| Crystal | Space group | Case | Method | Remark | Result |
|---|---|---|---|---|---|
| diffusion of the pair of substitutional Al and a vacancy on Si sites along the coincidence interface of tetragonal MoSi2(110) with Ti-terminated TiN(111) | - | 4:9 supercell match, relative rotation 0.1°, with the strain (0.9% and 0.6%) applied to TiN | RPBE | the same calculation in r2SCAN missed its lab check; an idealized interface | diffusion barrier along [-111] 1.90 eV; migration barrier in the plane, perpendicular to [-111] 1.90 eV; excess migration barrier over bulk for the easiest direction 1.34 eV; migration barrier in the easiest direction minus the bulk's, plus the segregation energy 0.61 eV |
| monoclinic hafnium dioxide | P2<sub>1</sub>/c | interstitial F complexed with a Nb-for-Hf substitution, charge -1, spin 1/2, about C1 symmetry, nucleus: F with 2 Hf at 2.14 to 2.25 Å, 4 O at 2.26 to 2.46 Å and 1 Nb at 2.50 Å, part of the defect, 2.5 Å from the atom with the most spin | r2SCAN on HSE06 geometries | in a test radical the isotropic part was over 25% off the all-electron value | Fermi contact hyperfine constant for ¹⁹F 10.1 MHz; axial component b of the fluorine-19 hyperfine interaction (A∥ = a<sub>iso</sub> + 2b) 5.30 MHz |